{"compound": "clean (1̄11) surface of monoclinic HfO₂", "system": "ordered monolayer of the amine C6H7N (R-NH2 → RNH2*, R = phenyl)", "method": "rev-vdW-DF2", "remark": "this kind of calculation missed its lab check; at one density or more, protons moved, so the layer isn't quite the equation's product", "packing density with the lowest energy per molecule (out of 2.29 and 4.58) [molecules/nm²]": 2.29}
{"compound": "clean (100) facet of TiN", "system": "ordered monolayer of the alkyne C14H26 (R-C≡CH → RCC* + ½ H2, R = dodecyl)", "method": "optB88-vdW on rev-vdW-DF2 geometries", "remark": "this kind of calculation missed its lab check", "packing density with the lowest energy per molecule (out of 3.2, 3.74 and 4.48) [molecules/nm²]": 3.20}
{"compound": "bare Ru(0001)", "system": "ordered monolayer of the phosphonic acid C8H19O3P (R-PO(OH)2 → RPO3H* + ½ H2, R = octyl)", "method": "rev-vdW-DF2", "remark": "this kind of calculation missed its lab check", "packing density with the lowest energy per molecule (out of 3.17, 3.97 and 4.54) [molecules/nm²]": 4.54}
{"compound": "pristine (0001) facet of Co", "system": "ordered monolayer of the amine C6H7N (R-NH2 → RNH2*, R = phenyl)", "method": "r2SCAN+rVV10 on rev-vdW-DF2 geometries", "remark": "this kind of calculation missed its lab check", "packing density with the lowest energy per molecule (out of 3.17, 3.81 and 4.76) [molecules/nm²]": 3.17}
{"compound": "pristine (110) facet of W", "system": "ordered monolayer of the alkyne C14H26 (R-C≡CH → RCC* + ½ H2, R = dodecyl)", "method": "BEEF-vdW on rev-vdW-DF2 geometries", "remark": "this kind of calculation missed its lab check", "packing density with the lowest energy per molecule (out of 3.54, 4.04 and 4.72) [molecules/nm²]": 3.54}
{"compound": "clean (1̄11) surface of monoclinic ZrO₂", "system": "ordered monolayer of the sulfonic acid C18H38O3S (R-SO3H → RSO3* + H*, R = octadecyl, H* on a surface anion)", "method": "rev-vdW-DF2", "remark": "this kind of calculation missed its lab check", "packing density with the lowest energy per molecule (out of 2.25 and 4.51) [molecules/nm²]": 2.25}
{"compound": "clean TiO₂ anatase (101)", "system": "ordered monolayer of the amine C12H27N (R-NH2 → RNH2*, R = dodecyl)", "method": "optB88-vdW on rev-vdW-DF2 geometries", "remark": "this kind of calculation missed its lab check", "packing density with the lowest energy per molecule (out of 2.58, 3.45 and 5.17) [molecules/nm²]": 2.58}
{"compound": "bare monoclinic WO3(001)", "system": "ordered monolayer of the thiol C11H24OS (R-SH → RS* + H*, R = 11-hydroxyundecyl, H* on a surface anion)", "method": "r2SCAN+rVV10 on rev-vdW-DF2 geometries", "remark": "this kind of calculation missed its lab check; at one density or more, protons moved, so the layer isn't quite the equation's product", "packing density with the lowest energy per molecule (out of 1.84 and 3.69) [molecules/nm²]": 3.69}